Calculated properties

Q: What does RPBE//rev-vdW-DF2 give for Al(CH3)3* → Al(CH3)2* + CH3* over Al3Sc(111) terminated by Al and Sc, I precoverage 5.2 nm⁻² (cell cross-section 1.16 nm^2) (remark: the layer rearranges into a higher form than its reference, and a lower one may exist)?
A: The E_a of the reverse step, with the products adsorbed apart as the reference is 0.89 eV and the apparent activation energy relative to the gas-phase reactant is 1.54 eV.

Q: What does DFT-r2SCAN give for an additional bismuth atom in the amorphous La2O3 matrix (net charge +1, mean of per-cell minimum-energy sites) (remark: a learned potential made the glass)?
A: The Bader charge of Bi is 0.60 e and the total magnetization is 0.0 μB.

Q: What does optB88-vdW//rev-vdW-DF2 give for the reaction Co(CH2CHCH2)(CO)3(g) + 2 SiCl4(g) + 3 H2(g) → CoSi2(s) + 3/2 C2H2(g) + 3 CO(g) + 8 HCl(g) (remark: this method missed its lab check, putting depositions too far uphill)?
A: The ΔE_el for the reaction is 10.85 eV, the ΔG_rxn (200 °C, each gas at 1 bar) is 5.75 eV, the ΔG_rxn (300 °C, each gas at 1 bar) is 4.78 eV and the ΔG_rxn (400 °C, each gas at 1 bar) is 3.82 eV.

Q: What does CCSD(T) with measured sublimation enthalpies give for the overall reaction MoF6(g) + 3 SiH4(g) → Mo(s) + 3 SiF2(g) + 6 H2(g)?
A: The reaction enthalpy at 298 K is -4.32 eV.

Task: estimate the optB88-vdW//rev-vdW-DF2 result for SiH3CH3* → SiH2CH3* + H* on O-precovered, Si-terminated tetragonal MoSi2(112) (12.1 O/nm²) (cell cross-section 1.24 nm^2) (remark: not checked against measurements; the surface itself rearranges; the layer has a lower arrangement that the search missed; may include a further rebuilding of the surface).
Answer: reaction energy at infinite separation of the adsorbed species 0.12 eV

Task: estimate the PBEsol on HSE06 geometries result for an Os-on-In substitution (Os_In) in cubic indium oxide (charge +1, spin 1, on the In site with 6 O at a mean 2.18 Å, about Ci symmetry, nucleus: In with 6 O at 2.11 to 2.22 Å, 3.83 Å from the atom with the most spin, mean of 2 alike).
Answer: indium-115 quadrupole coupling constant eQV_zz/h -136 MHz and Voronoi spin population of the atom 0.004 electrons

Q: What does PBEsol ΔSCF on r²SCAN geometries give for substitutional N next to substitutional S (N_C–S_C) in carbon (space group Fd-3m) (charge +1, atom: C with 3 C at 1.51 to 1.54 Å and 1 S at 1.68 Å, 1.7 Å from the defect) (remark: such values missed their lab check; one k-point can split like atoms by about 0.3 eV)?
A: The C 1s binding energy shift with respect to the pristine bulk is 1.48 eV.

Task: estimate the transition-state theory on r²SCAN+rVV10 result for a Mn monomer at a close-packed step on Pt(100) (remark: this method missed its lab check on barriers).
Answer: adatom jump rate per path on the terrace at 25 °C 0.0041 s⁻¹, adatom jump rate per path on the terrace at 100 °C 4.2 s⁻¹, adatom jump rate per path on the terrace at 250 °C 11000 s⁻¹ and adatom jump rate per path on the terrace at 400 °C 920000 s⁻¹

Task: estimate the PBEsol on rescaled r²SCAN geometries result for decohesion at a (111) layer of sulfur atoms substituting for rhodium in rhodium (space group Fm-3m) (S areal density 4.0 nm⁻², i.e. 1 per 4 in-plane primitive cells, uncharged cell, interlayer spacing 2.19 Å at the cut) (remark: not checked against measurements; may be of another magnetic state).
Answer: Griffith work of fracture after relaxation (both fracture surfaces together) 3.84 J/m^2

Q: What does DD-r²SCAN + one-dimensional multiphonon theory with HSE06 coupling give for an Ir-on-Ti substitution (Ir_Ti) in rutile titanium dioxide (space group P4_2/mnm) (spin magnetic moments of 3 and 2 μB in charge states +2 and +1, respectively) (remark: depends on the cell's size; the host also self-traps holes; from an extrapolated curve; other routes probably dominate; such values missed their lab check badly, and real capture can be far faster)?
A: The direct nonradiative multiphonon hole capture cross section at T = 300 K, initial charge state +1 is 2.4e-19 cm².

Q: What does RPBE on r²SCAN geometries give for an Ir-on-Ti substitution (Ir_Ti) in Ti2AlC (space group P6_3/mmc) (remark: not checked against measurements)?
A: The defect formation energy of dissolved Ir, chemical potentials fixed by bulk Ir and bulk Ti is 1.17 eV.

Q: What does a mean-field microkinetic model on r²SCAN+rVV10//rev-vdW-DF2 (worse than guessing on published processes) give for thermal ALD of CuAl on Al/Cu-terminated η2-CuAl(001) (axes b < c < a) from Cu(dmap)2, then Al(CH3CH(CH2)CH3)3 (doses: 10 Pa for 2 s then 100 Pa for 10 s, with 5 s purges, dmap: 1-dimethylamino-2-propoxide) (remark: this model missed its lab check; growth from the precursor alone may be false; the precursor already loosens a ligand as it lands; the model has no sink for the precursor's carbon, so any that stays limits growth; saturation is unsure, as dense layers rebuild the surface; unlimited, CVD-like growth from an endless supply of gas, off the film's composition, with solid Al2O3 favoured; the amount may depend on the film's assumed reach; the co-reactant alone keeps depositing its own metal)?
A: The net Al deposition per ALD cycle at 300 °C is 3400 atoms/nm² and the net Cu deposition per ALD cycle at 300 °C is 8.4 atoms/nm².

Task: estimate the r²SCAN on HSE06 geometries result for a Cd-on-Ga substitution next to the F interstitial (Cd_Ga–F_i) in wurtzite gallium nitride (space group P6_3mc) (charge -1, spin 1/2, about C1 symmetry, nucleus: F with 3 Ga at 1.99 to 2.17 Å, 1 N at 2.24 Å and 1 Cd at 2.37 Å, part of the defect, 2.24 Å from the atom with the most spin).
Answer: Voronoi spin population of the atom 0.045 electrons

Task: estimate the DFT-PBEsol result for H diffusion along the coincidence interface of Cu(111) with N-terminated wurtzite AlN(000-1) (lattices matched 13:9 by surface cells, in-plane rotation 13.9°, AlN lattice strained to fit by -2.2% and -2.2%) (remark: the same calculation in r2SCAN missed its lab check; an idealized interface; some host atoms leave their sites in the lowest form; the cell's two interfaces act on each other across the thin layer).
Answer: barrier to interstitial diffusion of H along [-101] 0.96 eV and barrier to interstitial diffusion of H along [1-21] 0.96 eV

Task: estimate the PBE0-D3(BJ)//ωB97X-D3(BJ) result for Ni(tmeda)Cl2 + O → Ni(CH3N(CH2)CH2CH2N(CH3)CH3)Cl2 + OH (gas-phase abstraction) (tmeda: tetramethylethylenediamine) (remark: the same calculation in ωB97M-V missed its lab check on transition metals' reaction enthalpies; spin-contaminated).
Answer: molar reaction enthalpy Δ_rH at T = 298 K -91.3 kJ/mol

Task: estimate the HSE06 on r²SCAN geometries result for an O atom (bonded to 3 In; 4.00 Å from the defect) at an O vacancy with one H 3.3 Å away (charge -1; as H on metal; the missing O was bonded to 2 Ga and 1 Zn; the metals nearest to the vacant site are Ga at 1.6 Å, In at 2.0 Å, Ga at 2.2 Å, Zn at 3.3 Å and In at 3.7 Å) in amorphous In-Ga-Zn oxide (In:Ga:Zn = 10:1:1) (remark: such values missed their lab check; a learned potential made the glass; it may ionize in a larger cell; metals trap two of the electrons, and in HSE06 such forms are almost never as stable as charge +1; includes a lasting rearrangement of the glass).
Answer: ¹⁷O C_Q 5.07 MHz

Q: What does rev-vdW-DF2 give for an ordered monolayer of the sulfonic acid C4H10O3S (R-SO3H → RSO3* + ½ H2, R = butyl) on bare Al(111) surface (remark: this kind of calculation missed its lab check)?
A: The energetically most favorable coverage on a per-molecule basis (out of 3.63, 4.15 and 4.84) is 4.15 molecules/nm².

Q: What does B2GP-PLYP-D3(BJ)//ωB97X-D3(BJ) give for the gas-phase dissociative ionization e⁻ + PH(NEtMe)2 → P(NEtMe)2 + H⁺ + 2 e⁻ (remark: not checked against measurements)?
A: The E_th (thermochemical, 0 K) is 16.73 eV.

Task: estimate the PBE0-D3(BJ) on r²SCAN+rVV10 geometries result for the reaction Se-Se + HCl → Se-Cl + H-Se of one molecule with one Se-Se bond in a-GeSe2 (at one 2.4 Å bond picked for a low transition state, with the attacked Se bonded to 1 Ge and 1 Se, and the leaving Se to 1 Ge and 1 Se at an angle of 94° to the bond) (remark: a learned potential made the glass; the highest of 2 saddles).
Answer: calculated supercell bandgap at the Γ point in the transition state 2.27 eV

Q: What does DFT-r2SCAN give for a Zn atom (bonded to 4 O; 3.29 Å from the defect) at interstitial H (charge -1; as H on metal; nearest metals Zn at 1.6 Å, Zn at 2.0 Å, Zn at 2.7 Å, Zn at 2.9 Å and Zn at 3.0 Å) in a-GaZnO (Ga:Zn = 1:2) (remark: not checked against measurements; a learned potential made the glass; usually not the lowest form at this charge; includes a lasting rearrangement of the glass; without the cell's charged background, about 0.2 eV higher per unit of positive charge; with the core hole its sign may differ)?
A: The initial-state chemical shift of the Zn 1s binding energy from its mean in the defect-free film is 0.16 eV and the initial-state Zn 1s core-level binding energy shift relative to the same atom in the defect-free structure is 0.25 eV.

Task: estimate the G0W0@ωB97X-D3(BJ)//ωB97X-D3(BJ) result for gaseous Al(OH2) (name: aquaaluminium) (remark: not checked against measurements; a structure keeps a stray imaginary mode).
Answer: IE of occupied level 1, numbered from the top with degenerate levels merged 5.2 eV, IE of occupied level 2, numbered from the top with degenerate levels merged 8.7 eV, IE of occupied level 3, numbered from the top with degenerate levels merged 9.7 eV, IE of occupied level 4, numbered from the top with degenerate levels merged 14.3 eV, IE of occupied level 5, numbered from the top with degenerate levels merged 17.2 eV and IE of occupied level 6, numbered from the top with degenerate levels merged 20.7 eV

Q: What does PW6B95-D3(BJ)//ωB97X-D3(BJ) give for the reactant complex of the gas-phase ligand exchange Al(CH3)2Cl + SiH(CH3)3 → AlH(CH3)Cl + Si(CH3)4 (singlet) (remark: not checked against measurements)?
A: The relative enthalpy at 298 K (vs. separated reactants) is -41.7 kJ/mol.

Q: What does DFT-HSE06 give for an O vacancy near the interface of nitrided SiO2 on Si0.75Ge0.25(110) strained to Si (0.6 Å from interface 1 in a-SiO2, coordinated by 2 Si) (remark: one site in one model)?
A: The net spin moment, q = 0 is 0.00 μB and the shortest Si-Si distance across the vacancy in charge state 0 is 2.43 Å.

Task: estimate the r²SCAN+rVV10 result for the reaction Ge-O + CH3OH → Ge-OCH3 + H-O of one molecule with one Ge-O bond in a-GeO2 (at a typical Ge–O–Ge linkage of 126°, breaking bond 1.76 Å, target Ge bonded to 4 O, leaving O to 2 Ge) (remark: a learned potential made the glass).
Answer: zero-point energy correction to the pre-reaction complex energy (relative to the free gas and the empty glass) 0.11 eV

Task: estimate the B3LYP-D4/C-PCM result for the aqueous cleavage of the Si-Si bond of Si(SiH3)(OH)2-SiH3 (a cluster model of silicon) by HF2⁻ (no further explicit waters, etchant at 1 mol/L, associative path) (remark: this method missed its lab check; with so few waters the barrier may be far off).
Answer: G(top) − G(bottom) at 25 °C for the two points that set the ωB97M-V barrier 60.0 kJ/mol

Q: What does DFT (LDA) give for scandium-doped Hf0.5Zr0.5O2, antipolar orthorhombic phase (Pbca), 12.5% of cation sites doped, 3.12% of oxygen sites vacant as compensation (+2% biaxial strain relative to the polar phase's (111) plane, lowest-energy orientation for this phase, one Hf14Zr14Sc4O62 SQS cell) (remark: not checked against measurements)?
A: The short lattice constant of the pseudocubic cell is 5.015 Å, the middle pseudocubic lattice parameter is 5.074 Å and the longest edge of the pseudocubic cell is 5.191 Å.

Q: What does HISS + transition-state theory with r²SCAN prefactors give for an O vacancy in amorphous InGaZnO4 (168-atom sample no. 7) (remark: a learned potential made the glass; not checked against measurements; corrected for the glass's own relaxation)?
A: The log10 of the pre-exponential factor of the diffusion coefficient in cm²/s, q = +2, from 100 to 400 °C is -0.3.

Task: estimate the DFT-PBEsol result for a single palladium adatom at the B-type step edge, with its triangular microfacet, on ruthenium (0001) (remark: the same calculation in r2SCAN+rVV10 missed its lab check on metal adatoms).
Answer: energy change on adsorbing a free atom at the step's foot (negative if bound) -4.805 eV

Q: What does transition-state theory with Eckart tunneling on r²SCAN-D4//ωB97X-D3(BJ) give for the gas-phase formation of MoOI4 and HCl from MoOClI3 and HI by protonolysis (remark: the same calculation in ωB97M-V missed its lab check on rates; part of the path wasn't followed, so the barrier may be higher)?
A: The log10(k_∞/cm³ molecule⁻¹ s⁻¹) at 100 °C is -18.8, the log10(k_∞/cm³ molecule⁻¹ s⁻¹) at 200 °C is -17.8, the log10(k_∞/cm³ molecule⁻¹ s⁻¹) at 300 °C is -17.2 and the log10(k_∞/cm³ molecule⁻¹ s⁻¹) at 400 °C is -16.7.

Task: estimate the rev-vdW-DF2//r²SCAN+rVV10 result for the etch reaction MnCl2(s) + PF3(g) → MnCl2(PF3)(g) of bulk MnCl2 (space group R-3m) (remark: only r2SCAN+rVV10 has a lab check's verdict).
Answer: overall ΔE per removed atom 1.66 eV

Q: What does ωB97X-D3(BJ) give for the product complex of the gas-phase ligand exchange Ni(Me-amd)2 + SiH2Cl2 → Ni(Me-amd)Cl + SiH2ClN(C(CH3)(NCH3))(CH3) (singlet; Me-amd: N,N'-dimethylacetamidinate) (remark: spin-contaminated)?
A: The entropy relative to the separated reactants at 298 K and 1 bar is -215.6 J/(mol K), the N–Si distance for the extra bond between the two reactants is 2.03 Å, the Mayer bond order of the additional N–Si bond between the two reactants is 0.51 and the Hirshfeld charge of the first reactant fragment is 0.46 e.

Q: What does HSE06-D3(BJ) on r²SCAN+rVV10 geometries give for AbBcBbA BcCaCcB-stacked bilayer MoSi2N4 with parallel layer orientation (under -2% biaxial strain, stacking listed bottom to top, anions in uppercase) (remark: not checked against measurements)?
A: The potential step (top vacuum minus bottom vacuum) is 99.3 mV.